Crystal & Functional & Remark & Result \\
\hline
amorphous In78Zn22 oxide & r2SCAN+rVV10 & a learned potential made the glass & density 6.697 g/cm3; Young's modulus (Y) 110 GPa; average coordination number of the cations 5.32; bond length averaged over all bonds 2.132 Å; formation energy E_f -1.74 eV/atom \\
a-Zr0.46Hf0.34Sc0.2O1.9 & r2SCAN+rVV10 & a learned potential made the glass & density 6.445 g/cm3; Young's modulus (Y) 137 GPa; average coordination number of the cations 6.24; bond length averaged over all bonds 2.111 Å; formation energy E_f -3.71 eV/atom \\
a-Al0.68Zr0.32O1.66 & r2SCAN+rVV10 & a learned potential made the glass & density 4.057 g/cm3; Young's modulus (Y) 150 GPa; average coordination number of the cations 5.15; bond length averaged over all bonds 1.932 Å; formation energy E_f -3.37 eV/atom \\
Co51Fe11P25Si13 metallic glass & r²SCAN & a learned potential made the glass & density 7.084 g/cm3; average coordination number Z 10.9; bond length averaged over all bonds 2.458 Å; formation energy E_f -0.242 eV/atom \\
amorphous Hf89Sr11 oxide & r2SCAN+rVV10 & a learned potential made the glass & density 8.701 g/cm3; Young's modulus (Y) 134 GPa; average coordination number of the cations 6.34; bond length averaged over all bonds 2.167 Å; formation energy E_f -3.70 eV/atom \\
amorphous Ta34Si24Al21Ti21 & r²SCAN & a learned potential made the glass & density 8.586 g/cm3; average coordination number Z 12.0; bond length averaged over all bonds 2.840 Å; formation energy E_f -0.305 eV/atom \\
a-Ge35Se65 & a learned potential & - & density 4.066 g/cm3; number density of atoms 31.90 atoms/nm³; MCN 2.708 \\
a-Sn0.51Al0.38In0.11O1.755 & r2SCAN+rVV10 & a learned potential made the glass & density 5.636 g/cm3; Young's modulus (Y) 139 GPa; average coordination number of the cations 5.41; bond length averaged over all bonds 1.995 Å; formation energy E_f -2.25 eV/atom \\
amorphous Hf64Ta20Si16 oxide & r2SCAN+rVV10 & a learned potential made the glass & density 7.856 g/cm3; Young's modulus (Y) 114 GPa; average coordination number of the cations 5.82; bond length averaged over all bonds 2.026 Å; formation energy E_f -3.43 eV/atom \\
amorphous La47Hf30Al23 oxynitride with 50% N & r2SCAN+rVV10 & a learned potential made the glass & density 6.708 g/cm3; Young's modulus (Y) 105 GPa; average coordination number of the cations 5.40; bond length averaged over all bonds 2.278 Å; formation energy E_f -2.54 eV/atom \\
Co56Ge14P19Zr11 metallic glass & r²SCAN & a learned potential made the glass & density 7.744 g/cm3; average coordination number Z 11.2; bond length averaged over all bonds 2.584 Å; formation energy E_f -0.323 eV/atom \\
a-Ge19S40Sb7Se34 & a learned potential & - & density 3.377 g/cm3; number density of atoms 32.79 atoms/nm³ \\
a-Ge28Se22Si20Te30 & r2SCAN+rVV10 & a learned potential made the glass & density 4.574 g/cm3; Young's modulus (Y) 28.4 GPa; average coordination number Z 2.94; bond length averaged over all bonds 2.516 Å; formation energy E_f -0.0578 eV/atom \\
a-Ga0.5Sn0.32In0.18O1.66 & r2SCAN+rVV10 & a learned potential made the glass & density 6.150 g/cm3; Young's modulus (Y) 132 GPa; average coordination number of the cations 5.25; bond length averaged over all bonds 2.012 Å; formation energy E_f -1.88 eV/atom \\
a-Al0.52Ca0.25P0.23O1.605 & r2SCAN+rVV10 & a learned potential made the glass & density 2.902 g/cm3; Young's modulus (Y) 90.1 GPa; average coordination number of the cations 4.84; bond length averaged over all bonds 1.945 Å; formation energy E_f -3.10 eV/atom \\
amorphous Zr48Al31Hf21 oxynitride with 29% N & r2SCAN+rVV10 & a learned potential made the glass & density 5.990 g/cm3; Young's modulus (Y) 154 GPa; average coordination number of the cations 5.68; bond length averaged over all bonds 2.070 Å; formation energy E_f -2.92 eV/atom \\
a-Zn0.79Al0.21O1.105 & r2SCAN+rVV10 & a learned potential made the glass & density 4.917 g/cm3; Young's modulus (Y) 97.5 GPa; average coordination number of the cations 4.13; bond length averaged over all bonds 1.938 Å; formation energy E_f -1.95 eV/atom \\
amorphous Ti67Nb27Ta6 oxide & r2SCAN+rVV10 & a learned potential made the glass & density 4.360 g/cm3; Young's modulus (Y) 95.4 GPa; average coordination number of the cations 5.54; bond length averaged over all bonds 1.942 Å; formation energy E_f -3.13 eV/atom \\
a-Hf0.53Zr0.47OxNy (N/(N+O) = 0.39) & r2SCAN+rVV10 & a learned potential made the glass & density 7.788 g/cm3; Young's modulus (Y) 150 GPa; average coordination number of the cations 6.02; bond length averaged over all bonds 2.144 Å; formation energy E_f -2.86 eV/atom \\
a-La0.61Ta0.33Al0.06O1.83 & r2SCAN+rVV10 & a learned potential made the glass & density 6.970 g/cm3; Young's modulus (Y) 94.3 GPa; average coordination number of the cations 6.70; bond length averaged over all bonds 2.330 Å; formation energy E_f -3.53 eV/atom \\
a-Hf0.92Zr0.08OxNy (N/(N+O) = 0.33) & r2SCAN+rVV10 & a learned potential made the glass & density 9.546 g/cm3; Young's modulus (Y) 163 GPa; average coordination number of the cations 6.07; bond length averaged over all bonds 2.129 Å; formation energy E_f -3.02 eV/atom \\
amorphous Ge28As25Se47 & r2SCAN+rVV10 & a learned potential made the glass & density 4.478 g/cm3; Young's modulus (Y) 20.3 GPa; average coordination number Z 2.79; bond length averaged over all bonds 2.427 Å; formation energy E_f -0.0955 eV/atom \\
a-La0.7Ta0.3O1.8 & r2SCAN+rVV10 & a learned potential made the glass & density 7.015 g/cm3; Young's modulus (Y) 87.3 GPa; average coordination number of the cations 6.75; bond length averaged over all bonds 2.374 Å; formation energy E_f -3.57 eV/atom \\
a-Al0.81Zr0.19O1.595 & r2SCAN+rVV10 & a learned potential made the glass & density 3.791 g/cm3; Young's modulus (Y) 163 GPa; average coordination number of the cations 5.00; bond length averaged over all bonds 1.897 Å; formation energy E_f -3.31 eV/atom \\
amorphous La80Hf20 oxide & r2SCAN+rVV10 & a learned potential made the glass & density 6.746 g/cm3; Young's modulus (Y) 83.0 GPa; average coordination number of the cations 6.35; bond length averaged over all bonds 2.394 Å; formation energy E_f -3.71 eV/atom \\
a-Al0.55Ta0.31Si0.14O1.88 & a learned potential & - & density 4.468 g/cm3; number density of atoms 73.84 atoms/nm³; average coordination number of the cations 4.652 \\
a-Hf0.85Al0.15O1.925 & r2SCAN+rVV10 & a learned potential made the glass & density 8.782 g/cm3; Young's modulus (Y) 158 GPa; average coordination number of the cations 6.19; bond length averaged over all bonds 2.077 Å; formation energy E_f -3.66 eV/atom \\
Co12Fe74Nb14 metallic glass & r²SCAN & a learned potential made the glass & density 7.997 g/cm3; average coordination number Z 12.7; bond length averaged over all bonds 2.637 Å; formation energy E_f 0.116 eV/atom \\
a-Ta0.54Nb0.36Si0.1O2.45 & r2SCAN+rVV10 & a learned potential made the glass & density 5.766 g/cm3; Young's modulus (Y) 81.6 GPa; average coordination number of the cations 5.39; bond length averaged over all bonds 1.925 Å; formation energy E_f -2.95 eV/atom \\
a-Y0.56Al0.28Zr0.16O1.58 & r2SCAN+rVV10 & a learned potential made the glass & density 4.777 g/cm3; Young's modulus (Y) 119 GPa; average coordination number of the cations 5.88; bond length averaged over all bonds 2.172 Å; formation energy E_f -3.66 eV/atom \\
a-Al0.5Si0.5O1.75 & a learned potential & - & density 2.465 g/cm3; number density of atoms 73.51 atoms/nm³; average coordination number of the cations 4.15 \\
amorphous Fe61B31Zr8 & r²SCAN & a learned potential made the glass & density 7.050 g/cm3; average coordination number Z 11.8; bond length averaged over all bonds 2.458 Å; formation energy E_f -0.0828 eV/atom \\